DFT results

antipolar Pbca Hf0.5Zr0.5O2 (010) slab in vacuum (6 cation layers), indexed with a = 10.0 Å, b = 5.2 Å, c = 5.1 Å, alternating Hf/Zr layers, coverage of 2 H2O per 51 Å² surface cell on each side / PBEsol on r²SCAN+rVV10 geometries (remark: the same calculation in r2SCAN+rVV10 missed its lab check; the bare film is only metastable) / average adsorption energy E_ads per H2O molecule, referenced to the clean slab (negative if favourable): -2.088 eV